DFT results

- Sr2GeO4 (strontium orthogermanate) (P2_1/c), Pd-for-Ge substitution, 1-in-4 replacement: SevenNet-0 (machine-learned potential) substitution energy 5.70 eV
- palmierite-type Ba3Nb2O8 (R-3m), Ta-for-Nb substitution, 1-in-4 replacement: DD-RSH-CAM calculated widest band gap in the vicinity of the Fermi level 7.673 eV, calculated E_LUMO − E_HOMO 7.673 eV
- Ti2Pd3In (P-3m1): BEEF-vdW density of states within about 0.4 eV of the Fermi energy 1.046 states/eV per atom
- ScTeSe (Cmcm), (010)-oriented surface, 21.7 Å thick film: GGA-PBEsol (remark: doubtful) density of states within about 0.2 eV of the Fermi energy 0.547 states/eV per atom
- Ba2ZnAl (R3m), (11-20) surface, 6.7 Å film: HSE calculated band gap 0.00 eV
- NiBiAsO5 (P-1), neutral Bi vacancy, 32-atom cell: DD-r2SCANH calculated E_LUMO − E_HOMO 1.637 eV, net spin magnetization integrated over the cell 5 Bohr magnetons, largest on-site spin moment 1.727 Bohr magnetons
- Cu2GeS2Se (Imm2), (010) surface, 5.6 Å film: GGA-PBEsol VBM depth below vacuum 4.94 eV
- SrCo2PAs (I4mm): GGA-PBEsol unit-cell edge length a 3.777 angstrom, c lattice constant 11.65 angstrom, mass density 6.223 g cm⁻³, mean nearest-neighbour distance 2.400 angstrom, closest atom–atom distance 2.177 angstrom
- BaPb2S3 (P-3m1), neutral Pb-on-S antisite (next to 6 Pb), 24-atom cell, from the pure elements: AM05 (remark: doubtful: it includes the strain energy of another functional's geometry) E_f 3.51 eV
- A15 V3Au, As-for-Au substitution, 1-in-8 replacement: DFT-LDA (remark: doubtful: it includes the strain energy of another functional's geometry) substitution energy -1.85 eV
- Sc3SiSe (P2_1/m): mBEEF (remark: doubtful: it includes the strain energy of another functional's geometry) ΔE_f -0.99 eV/atom
- MoPt2 (Cmcm), neutral O interstitial, 36-atom cell: r2SCAN+rVV10 density of states within about 0.4 eV of the Fermi energy 0.552 states/eV per atom